Computed values

Formula  Theory  E$_{seg}$ (bulk → site) [eV]  Change in electron Schottky barrier height [eV]  Volume change on adding the dopant [Å^3]
indium atom replacing silicon at film site 10, with 4 titanium and 3 silicon neighbours, in wide sample 10 of an amorphous Ti$_{0.50}$Si$_{0.50}$ contact to silicon  r²SCAN (VASP, relaxed)  -1.66  -0.0197  10.4